- amorphous In-Ga-Zn oxide (In:Ga:Zn = 1:3:2), O atom (of those within 4 Å) whose 1s level changes most at an O vacancy holding one H (charge -1; with two electrons trapped on metals): r2SCAN ΔSCF (remark: not checked against measurements; a learned potential made the glass; some sites may ionize in a larger cell; some sites aren't minima in HSE06; some sites include a lasting rearrangement of the glass; most sites are probably less stable than at charge +1) O 1s ΔBE spread (1σ over 26 sites) 0.42 eV
- amorphous Ga-Zn oxide (Ga:Zn = 1:5), O atom (of those within 4 Å) whose 1s level changes most at interstitial H (charge -1): LAK ΔSCF on r2SCAN geometries (remark: not checked against measurements; a learned potential made the glass; some sites include a lasting rearrangement of the glass; most sites probably have a lower form) O 1s ΔBE spread (1σ over 27 sites) 0.48 eV
- amorphous In-Ga-Zn-O (In:Ga:Zn = 2:2:1), hydroxyl's O at interstitial H (charge -1; with two electrons trapped on metals): r2SCAN ΔSCF (remark: a learned potential made the glass; some sites may ionize in a larger cell; some sites aren't minima in HSE06; some sites include a lasting rearrangement of the glass; most sites are probably less stable than at charge +1) O 1s ΔBE spread (1σ over 33 sites) 0.49 eV
- amorphous ternary oxide containing indium and gallium in a mole ratio of 1 to 1, O atom (of those within 4 Å) whose 1s level changes most at an O vacancy (charge +2): r2SCAN ΔSCF (remark: not checked against measurements; a learned potential made the glass; some sites aren't minima in HSE06; some sites include a lasting rearrangement of the glass) O 1s ΔBE spread (1σ over 38 sites) 0.49 eV
- amorphous In-Ga-Zn oxide (In:Ga:Zn = 2:1:3), hydroxyl's O at an O vacancy holding two H (charge +2): r2SCAN ΔSCF (remark: a learned potential made the glass; some sites include a lasting rearrangement of the glass) O 1s ΔBE spread (1σ over 7 sites) 0.38 eV
- amorphous In-Ga-Zn-O (In:Ga:Zn = 3:2:1), O atom (of those within 4 Å) whose 1s level changes most at an O vacancy (charge +2): HSE06 ΔSCF on r2SCAN geometries (remark: not checked against measurements; a learned potential made the glass; some sites aren't minima in HSE06; some sites include a lasting rearrangement of the glass) O 1s ΔBE spread (1σ over 36 sites) 0.54 eV
- low-density a-InGaZnO4 (ρ = 4.75 g/cm³), hydroxyl's O at interstitial H (charge -1; with two electrons trapped on metals): LAK ΔSCF on r2SCAN geometries (remark: a learned potential made the glass; some sites may ionize in a larger cell; some sites aren't minima in HSE06; some sites include a lasting rearrangement of the glass; most sites are probably less stable than at charge +1) O 1s ΔBE spread (1σ over 34 sites) 0.51 eV
- amorphous In-Ga-Zn-O (In:Ga:Zn = 3:1:1), hydroxyl's O at interstitial H (charge +1): LAK ΔSCF on r2SCAN geometries (remark: a learned potential made the glass; some sites aren't minima in HSE06; some sites include a lasting rearrangement of the glass) O 1s ΔBE spread (1σ over 32 sites) 0.37 eV